Simulation summary

rock-salt HfN (space group Fm-3m), (001) surface, 13.6 Å film; DFT (PBE); surface energy: 1.4 J/m2
(110)-oriented B1 Ca3 N3 surface (space group P4/mmm), 7.6 Å slab; optB88-vdW (remark: doubtful: it includes the strain energy of another functional's geometry); surface energy: 0.9 J/m2
(010)-oriented C4 Mo1 Nb1 Zr2 surface (space group C2/m), 6.4 Å slab; DFT (PBE); surface energy: 2.8 J/m2
(100)-oriented beta-gallia surface (space group C2/m), 11.9 Å slab; PBE+D3 (remark: doubtful: it includes the strain energy of another functional's geometry); surface energy: 0.8 J/m2